Calculations on CaLa₂InN (space group #123) with r²SCAN+rVV10 yield an average Bader charge of Ca of 1.32 e, an average Bader charge of La of 1.35 e, an average Bader charge of In of -2.13 e and an average Bader charge of N of -1.89 e.
With r2SCAN meta-GGA, we obtain for Y₄ON₃ (space group #221) a formation enthalpy of -2.30 eV per atom.